Simulation summary

Formula	Case	Functional	Remark	O 1s core-level shift (CLS) from the mean O binding energy in the pristine film [eV]
amorphous In-Ga-Zn-O (In:Ga:Zn = 3:1:2)	O atom (neighbours Zn at 2.05 Å (which has 4 O), In at 2.08 Å (5 O), In at 2.13 Å (5 O), Zn at 2.21 Å (4 O); 2.48 Å from the defect) at an O vacancy (charge +2; the missing O was bonded to 2 In and 1 Zn; nearest metals Zn at 2.2 Å, In at 2.3 Å, In at 2.4 Å, Zn at 2.7 Å and In at 3.0 Å)	r2SCAN ΔSCF	not checked against measurements; a learned potential made the glass; includes a lasting rearrangement of the glass; without the cell's charged background, about 0.2 eV higher per unit of positive charge	0.12